Calculated properties

- Fe5Ge [P-3m1]: SOGGA electronic density of states near the Fermi level (within about 0.2 eV) 0.816 states/eV per atom, spin polarization around the Fermi energy -20.95 %, highest spin magnetic moment among all atomic sites 2.378 μ_B
- Be4SiC3N8 [C2]: HSE06 hybrid DFT average nearest-neighbor distance around C (CN = 4) 1.499 angstrom, average nearest-neighbor distance around Si (CN = 4) 1.693 angstrom
- L10 NbIr, substitutional lutetium impurity at the niobium site (Lu_Nb), 25% Lu doping: SCAN electronic density of states near the Fermi level (within about 0.4 eV) 0.785 states/eV per atom
- ordered In0.5Ga0.5Se [P4/mmm]: DFT (PBEsol) mean atomic volume 22.4 Å³ per atom
- SnBiSe [P3m1]: mTASK effective mass of electrons 0.15 mₑ
- YScSb2, (001)-cut slab, approximately 8 Å thick, {110} in cubic notation, with bismuth replacing the outermost antimony: DFT (PBEsol) average nearest-neighbor distance ⟨d_NN⟩ 2.959 angstrom, distance between the outermost atomic planes 6.921 angstrom, substituent–host nearest-neighbor distance in the film 3.057 angstrom
- AcLaTl2Se4 [P2/m]: HSE06 hybrid DFT cell length a 7.774 angstrom, b-axis length 4.487 angstrom, c 8.123 angstrom, theoretical density 6.743 g/cm3, average nearest-neighbor distance ⟨d_NN⟩ 3.135 angstrom, β angle of the conventional unit cell 108.6 °
- Rb2SrZn2Se3S [Cm]: HLE16 calculated band-gap energy 2.93 eV
- Ca5Ir3S12 [P-62m]: SevenNet-l3i5 (machine-learned potential) mean atomic volume 21.0 Å³ per atom
- Ba3NiN2O [P4/mmm], P substituting for N, 1 in 8: r2SCAN meta-GGA cell length a 4.103 angstrom, c 9.305 angstrom, mean distance between the dopant and the closest atom 2.069 angstrom, per-atom volume change ΔV/V_0 4.376 %
- YTaNbGe2 [F222]: r2SCAN meta-GGA theoretical density 8.679 g/cm3, average nearest-neighbor distance ⟨d_NN⟩ 2.678 angstrom, average nearest-neighbor distance around Ta (CN = 8) 2.762 angstrom, average nearest-neighbor distance around Nb (CN = 8) 2.762 angstrom
- CaCo6As4 [P-6m2], substitutional nickel impurity at the cobalt site (Ni_Co) (11-fold site), 1 of 18 replaced: r²SCAN+rVV10 electronic density of states near the Fermi level (within about 0.4 eV) 0.645 states/eV per atom
- MgZnGa2Al2O8 [Imm2]: AK13 (remark: doubtful) hole effective mass (harmonic mean over directions) 2.175 mₑ
- NbPt2Pd6 [C2/m], (001) surface, 11.8 Å film: HSE12s calculated band-gap energy 0.00 eV
- Co2Pt2NiAl, (010)-cut slab, slab thickness of about 7 Å, indexed in the ordered cell, Al atoms nearest the surface replaced with Fe: DFT-LDA calculated band-gap energy 0.00 eV
- CsRhSe2 [R3m]: MACE-MPA-0 (machine-learned potential) formation energy per atom -0.65 eV per atom
- YCuAs2 [C2/m], Sb substituting for As (4-fold site), 1 in 16: PET-OMat-S (machine-learned potential) (remark: doubtful: the cells may differ in a second way, such as a distortion that only some of them made, so their differences needn't come from the stated change) energy of substitution 0.77 eV
- MgCrF6(11-20) slab [P312], slab thickness = 4.8 Å: DFT (PBEsol) net magnetization 0.25 Bohr magnetons per atom
- M-type GdTaO4, substitutional potassium impurity at the tantalum site (K_Ta), 1 of 8 replaced: DFT (PBEsol) cell length a 7.125 angstrom, b-axis length 11.13 angstrom, c 5.051 angstrom, mean distance between the dopant and its 4 nearest neighbours 2.447 angstrom, per-atom volume change ΔV/V_0 1.887 %
- scheelite-type BaWO4, substitutional rubidium impurity at the barium site (Rb_Ba), 1 of 4 replaced: EV93 net spin magnetisation per cell 0.998 μ_B, highest spin magnetic moment among all atomic sites 0.084 μ_B
- BiGaO3 [P21/c], substitutional magnesium impurity at the gallium site (Mg_Ga), 1 of 8 replaced: HSE03 calculated largest E_g near the Fermi energy 3.025 eV, calculated HOMO-LUMO gap 1.023 eV, net spin magnetisation per cell 1 μ_B, highest spin magnetic moment among all atomic sites 0.199 μ_B
- Ta2Fe7NiRh2 [P21], intermediate pair configuration: HSE06 hybrid DFT electronic density of states near the Fermi level (within about 0.4 eV) 0.525 states/eV per atom, spin polarization around the Fermi energy -33.03 %, net spin magnetisation per cell 39.57 μ_B, highest spin magnetic moment among all atomic sites 2.977 μ_B
- Mg2SiO4(001) slab [Fddd], slab thickness = 5.4 Å: r2SCAN meta-GGA EA 3.16 eV
- Cs2PoCl2Br4(101) slab [I4/mmm], slab thickness = 18.8 Å: r²SCAN+SOC EA 4.25 eV